Compound	Case	Functional	Remark	Mean F-Ge ICOHP (added F bonded to 1 Ge) [eV]	Mean F-Ge bond order ICOBI (added F bonded to 1 Ge)
originally adsorbate-free Ge(100) with buckled dimer rows in p(2×2) order, with 4.7 F nm⁻² added by adsorption	simulation cell with a 1.28 nm² cross-section parallel to the surface	r²SCAN+rVV10	from a provisional projection	-7.00	0.69